Simulation summary

DFT (LDA) predicts that Co3AlNi2 [P3m1] has a D(E) averaged from about 0.2 eV below to about 0.2 eV above EF of 1.044 states/eV per atom, a spin polarization around the Fermi energy of -45.54 % and a largest local spin magnetic moment μ_spin of 1.710 μB. MS2 gives PdNiSb [F-43m] a computed bandgap energy of 0.00 eV. GFN1-xTB (tight binding) predicts that bcc wolfram (+2.25% strain along [110], no Poisson relaxation) has an energy difference ΔE with respect to the unstrained lattice of 12.07 meV/atom and a uniaxial normal stress (compression negative) of 9.368 GPa. AM05 gives AgCuSc2Se4 [I-42m] (-0.75% uniaxial strain along [001]) an energy difference ΔE with respect to the unstrained lattice of 0.112 meV/atom and a uniaxial normal stress (compression negative) of -0.161 GPa. DFT-HSE06 predicts that BaFI [P-6m2] has a computed bandgap energy of 4.53 eV. HSE12+SOC predicts that HfScCu [P4/mmm] has a volume of 19.4 A^3/atom. DFT-r2SCAN gives RbLi2OCl [P4/mmm] an energy at which optical absorption first reaches 10 per micrometre of 4.346 eV, a reflectance at 589 nm of 7.324 %, a refractive index at 589 nm of 1.742, an extinction coefficient k at 589 nm of 0.000, a refractive index at 193 nm of 1.900 and an extinction coefficient k at 193 nm of 0.434. PET-MAD-S 1.6 (machine-learned potential) gives NbMo5PtIr [Pmm2] a lowest zone-center optical phonon frequency (negative if imaginary) of 62.47 cm-1. rMGGAC predicts that GaBNAs [P-6m2] has a harmonic mean of the directional hole effective masses of 0.223 m₀. r2SCAN-L gives B2 MgLa [Pm-3m] a D(E) averaged from about 0.2 eV below to about 0.2 eV above EF of 1.096 states/eV per atom and a mean Fermi speed of 3.308 10⁵ m/s. DFT-r2SCAN predicts that Ir2CuAl [P4/mmm] has a D(E) averaged from about 0.2 eV below to about 0.2 eV above EF of 0.909 states/eV per atom, a mean Fermi speed of 3.183 10⁵ m/s, a direction-averaged Drude plasma frequency of 5.107 eV, an in-plane Drude plasma frequency of 5.090 eV, a c-axis Drude plasma frequency of 5.141 eV and a ρ0λ averaged over transport directions of 8.122 10⁻¹⁶ Ω m². GW (G0W0@r2SCAN) gives KMg4Sb3 [R-3m] ((0001)-plane biaxial strain: +1%) a computed bandgap energy of 1.54 eV.